First-principles data

PBEsol predicts that Mo2WB6 in R-3m, rhombohedral has a volume per atom of 8.7 A^3/atom.
HSE06 gives Fr4Na4Te3Se in I4mm, tetragonal a calculated electronic band gap of 2.40 eV.
PBEsol predicts that AlGa in R-3m, rhombohedral (remark: doubtful) has an out-of-plane (c-axis) ρλ product of 4.860 10⁻¹⁶ Ω m².
HISS gives Na2MgGeTe4 in I-42m a calculated electronic band gap of 1.28 eV.
SevenNet-0 (machine-learned potential) predicts that alpha-gallia in R-3c, rhombohedral (-3.6% (10-10) biaxial strain, out-of-plane dimension fixed) has a strain energy of 40.48 meV/atom and a ⟨σ∥⟩ (tension positive) of -19.55 GPa.
rVV10 predicts that SrMgPd2Ga in I-4m2 has a ΔEf of -0.65 eV atom⁻¹.
LDA gives ZnNiGaAl in P4mm, tetragonal a ΔEf of -0.20 eV atom⁻¹.
DD-PBE0 gives Sc2In3AlN6 in Cmmm, orthorhombic (in the unit cell of Sc2Ga3AlN6) a calculated electronic band gap of 2.83 eV.
ωB97X gives BeO2 in Pa-3 a calculated minimum vertical band gap of 12.67 eV.
r2SCAN gives Cu2ZnSnSe3Te in Cm, monoclinic (-1.2% isotropic strain within the (001) plane) (remark: without LO-TO splitting) an ω_max(Γ) of 223 1/cm.
PBEsol gives FrScTe2 in P6_3/mmc, hexagonal a softest optical mode frequency at q = 0 (negative if unstable) of 31.43 1/cm.
PBEsol gives In6P5Sb in P3m1, trigonal a softest optical mode frequency at q = 0 (negative if unstable) of 25.94 1/cm, an orientation-averaged phonon thermal conductivity at room temperature of 10.99 W/(m K), a lattice thermal conductivity κ⊥ (normal to c) at room temperature of 13.45 W/(m K) and an average lattice thermal conductivity of the isotopically pure crystal at room temperature of 11.04 W/(m K).
BLYP predicts that TaMnIrAl in F-43m, cubic has a longitudinal wave velocity of the polycrystalline aggregate of 5.293 km/s, an isotropic aggregate VS of 2.892 km/s and a Debye temperature derived from elastic moduli of 390.5 K.
HSE06+D3(BJ) predicts that 1T-ZrTe2 in P-3m1 (+3% uniaxial strain along [1-100]) has a volume per atom of 28.3 A^3/atom.
PBEsol gives LiYNiSi in F-43m, cubic a volume per atom of 14.6 A^3/atom.
PET-OMat-S (machine-learned potential) predicts that Sc6Co3In2Ga in Cmmm, orthorhombic has a bulk modulus K of 88 GPa.